DFT results

Calculations on the reaction Ti(CH3CH(CH3)O)2N* → Ti(CH3CH(CH3)O)N* + CH3CH(CH3)O* on N/Ti-terminated TiN(100) with optB88-vdW//rev-vdW-DF2 (remark: this method puts whole depositions too far uphill) yield a surface reaction energy ΔE, each adsorbate in its own cell of 1.44 eV.

Calculations on wurtzite Al0.67Sc0.33N with Hf on 8.33% of the cation sites and C on 8.33% of the anion sites (stress-free, one quasi-random Al28Sc16Hf4C4N44 cell) with DFT-PBEsol (remark: the same calculation in r2SCAN+rVV10 missed its lab check) yield an ε_∞ perpendicular to c of 6.02 and a high-frequency relative permittivity ε_∞ along c of 6.62.

Calculations on interstitial O at the 1/2⟨111⟩ edge dislocation in Nb (space group Im-3m) (Burgers vector 1/2⟨111⟩, line along ⟨112⟩, glide plane (110), one defect per 8.0 Å of line) with DFT-PBEsol (remark: the same calculation in r2SCAN missed its lab check in other metals) yield a defect–dislocation interaction energy, with attraction counted as positive of 0.25 eV.

Calculations on a vacancy of O next to a vacancy of Y in cubic Y2O3 (space group Ia-3) (charge -2, spin 1/2, on the Y site with 6 O at a mean 2.28 Å, about C1 symmetry, nucleus: O with 4 Y at 2.23 to 2.38 Å, 2.25 Å from the atom with the most spin) with PBEsol on HSE06 geometries yield an isotropic hyperfine interaction with the oxygen-17 nucleus of -10.7 MHz, a ¹⁷O dipolar hyperfine coupling T (A∥ = a_iso + 2T) of -1.54 MHz and a net unpaired spin inside the atomic Voronoi polyhedron of 0.014 electrons.

Calculations on the Ti_Si defect in dinickel silicide (space group Pnma, no. 62) (element-rich limits at μ_i = μ_i(pure element) or where a vacancy formation energy reaches zero, other compounds neglected) with RPBE on r2SCAN geometries (remark: not checked against measurements) yield a dissolution energy of Ti from bulk Ti (Ni-rich) of -1.03 eV and a dissolution energy of Ti from bulk Ti (Si-rich) of 0.52 eV.

Calculations on the elementary step Ir(acac)3(ads) → Ir(CH3C(O)CC(CH3)O)(acac)2(ads) + H(ads) on H-precovered Ir(211) (5.5 H/nm²) (1.82 nm² cell, acac: acetylacetonate) with harmonic transition-state theory on optB88-vdW//rev-vdW-DF2 (remark: the same calculation in rev-vdW-DF2 missed its lab check on clean surfaces' barriers; any barrier to entering the layer is left out; may be too fast, as any rise to the separated fragments isn't counted) yield a log10 γ (reaction probability per gas-phase collision with the surface, no blocking by the layer, 300 °C) of 0.0.

With rev-vdW-DF2, we obtain for the cleavage of CH3CH2I* into CH2CH2I* and H* on the (0001) face of ruthenium predosed with 1.9 chd per square nanometre (1.59 nm² cell, chd: 1,3-cyclohexadiene) (remark: this method missed its lab check on clean surfaces' barriers; only an estimate, as no saddle converged; a reactant or product has no intact minimum; the clean surface's cell may differ in width; the clean surface's value is doubtful; further bonds break past the saddle) a ΔE_TS relative to the clean surface (gas-phase reference for both) of 1.05 eV.

With r2SCAN+rVV10, we obtain for a C atom (in C9H15Pt; bonded to 3 C and Pt) of the adsorbed product of the step Pt(MeCp)Me3 → C9H15Pt* + H* (Pt(MeCp)Me3 dissociates at a C-H bond of the ring's methyl) on adsorbate-free Pt(111) (adsorbed at an areal density of 0.94/nm²) (remark: the program warned about the relaxation's electronic state; the product may have lower forms) a length of the shortest carbon–carbon bond of 1.45 Å, a maximum C–C bond length of 1.46 Å, a r(C-Pt) of 2.42 Å and a vertical position with respect to the top non-H surface atom prior to adsorption of 2.3 Å.

Calculations on Al_Si-Al_Si in beta-silicon nitride (charge -1, spin 1/2, about Cs symmetry, nucleus: Si with 4 N at 1.74 Å, 3.33 Å from the atom with the most spin, mean of 2 alike) with DD-PBE0 on HSE06 geometries (remark: the isotropic part lacks core polarization) yield an isotropic ²⁹Si hyperfine parameter A_iso of 3.01 MHz and a ²⁹Si dipolar hyperfine coupling T (A∥ = a_iso + 2T) of -0.56 MHz.

With DFT-r2SCAN, we obtain for an O atom (bonded to 3 In and 1 Zn; 2.56 Å from the defect) at interstitial H (charge +1; as a hydroxyl; nearest metals Zn at 2.3 Å, Zn at 2.4 Å, Zn at 2.6 Å, In at 2.8 Å and Zn at 3.0 Å) in amorphous indium gallium zinc oxide with an atomic ratio of In:Ga:Zn = 5:1:3 (remark: such values missed their lab check; a learned potential made the glass) a ¹⁷O quadrupole coupling constant (C_Q) of -2.51 MHz and an electric-field-gradient (EFG) asymmetry η of 0.60.

With DFT (LDA), we obtain for perovskite BaZrO3:Al,F (1 Al_Zr + 1 F_O per 8 f.u.) (zero-stress geometry in P4, lowest-energy atomic arrangement found, axes chosen so that a_pc ≤ b_pc ≤ c_pc) (remark: not checked against measurements; its symmetry isn't settled) an a-axis lattice constant of 4.099 Å, a cell parameter along the b axis of 4.099 Å, a c lattice parameter of 4.149 Å, a cell volume divided by the number of formula units of 69.72 Å3 and a mean bridging-anion bond angle between neighbouring octahedra of 173.4 deg.

With HSE06 on r2SCAN geometries, we obtain for an In atom (bonded to 5 O; 2.69 Å from the defect) at interstitial H (charge -1; as a hydroxyl; nearest metals In at 2.3 Å, In at 2.7 Å, In at 2.7 Å, In at 2.8 Å and In at 3.1 Å) in am-In2O3 (remark: such values missed their lab check, which had only other elements; a learned potential made the glass; it may ionize in a larger cell; metals trap two of the electrons, and in HSE06 such forms are almost never as stable as charge +1; includes a lasting rearrangement of the glass) an indium-115 quadrupolar coupling C_Q of 162 MHz.